DFT results

LaRh₂Ge₂ in #129; r2SCAN; nearest neighbours (Rh–Ge): 2.48 Å; nearest neighbours (La–Ge): 3.26 Å
NbGeSb in #129; r2SCAN; unscreened plasma energy of free electrons: 2.23 eV; least unscreened plasma energy over polarisations: 2.06 eV; lowest plasmon: 18.65 eV; sunlight absorbed by an opaque piece: 51 %; daylight through a 10 nm film: 18 %; width of hyperbolic range: 0.00 eV
ThMn₂Ge₂ in #139; r2SCAN; largest spin moment within a sphere: 3.60 μB [expt.: ThMn2Ge2 (phase not stated): ordered moment = 1.8 μB (for Mn, 80 K, approximate, common to the compound series, neutron diffraction)]
LaYTi2O6 in Pmc21; r²SCAN+U; net magnetic moment: 0.00 μB per atom
Ta₃PdN in #63; r2SCAN; shear modulus: 79.6 GPa; Young's modulus: 216 GPa; Poisson ratio: 0.36; density: 15.1 g/cm³; hydrostatic bulk modulus: 255 GPa; universal anisotropy index: 1.2
Pb₂Nb₂O₃(SeO₃)₄ in #15; r²SCAN shifted to the HSE06 gap; refractive index at long wavelengths: 2.04; electronic permittivity: 4.17; refractive index at 589 nm: 2.10; birefringence at long wavelengths: 0.058; birefringence at 589 nm: 0.066; Abbe number: 23
Tl₂SbF₅ in #63; HSE06; calculated least direct gap: 4.49 eV; calculated band gap with spin-orbit coupling: 4.29 eV; calculated least direct gap with spin-orbit coupling: 4.33 eV
Rh₂Ga₉ in #7; r2SCAN; elastic constant (C11): 181 GPa; elastic constant (C12): 72.3 GPa; elastic constant (C13): 43.9 GPa; elastic constant (C22): 182 GPa; elastic constant (C23): 70.3 GPa; elastic constant (C33): 176 GPa
BaFeRuP₂ in #119; r2SCAN; volume: 19.4 Å³ per atom
GeVO₄ in #109; HSE06; sizes of the largest moments within atomic spheres (V): 0.81 μB
HfZr2InB in P4/mmm; r2SCAN; permittivity at 633 nm (ε1): 16; permittivity at 633 nm (ε2): 18
Sc₂S₂BrCl in #25; r²SCAN+rVV10 shifted to the HSE06 gap; onset of direct absorption at 1 per μm: 3.40 eV; calculated onset above band gap: 0.34 eV; onset of direct absorption at 10 per μm: 3.71 eV; direct absorption at 589 nm: 0.00 per μm; efficiency of an ideal solar cell 0.5 μm thick by direct absorption: 1.6 %
KGaPaBr₆ in #163; r²SCAN+rVV10; other spins edge below the valence band top: 1.41 eV; other spins edge above the conduction band bottom: 0.40 eV
Ga₃Al₈ in #12; r2SCAN; unscreened plasma energy of free electrons: 11.14 eV; least unscreened plasma energy over polarisations: 10.86 eV; lowest plasmon: 15.17 eV; plasmonic quality −ε1/ε2 at 633 nm: 2.1; sunlight absorbed by an opaque piece: 9 %; daylight through a 10 nm film: 7 %
CaY₃Pt₈ in #156; r2SCAN; permittivity at 633 nm (ε1): -0.36; permittivity at 633 nm (ε2): 20
NaHgBF₄ in #12; r2SCAN; mean Bader basin volume (Na): 8.9 Å³; mean Bader basin volume (Hg): 37.6 Å³; mean Bader basin volume (B): 1.0 Å³; mean Bader basin volume (F): 15.5 Å³